Calculated properties

[optPBE-vdW] WCaO4 (I41/a, #88), Sn(Ca) center, on 1 of 8 sublattice sites (remark: doubtful: it includes the strain energy of another functional's geometry): substitution energy = 5.09 eV
[PBEsol+U] VSrO3 (P21/m, #11), (010) surface, film thickness 7.9 Å: magnetic moment = 0.20 μB per atom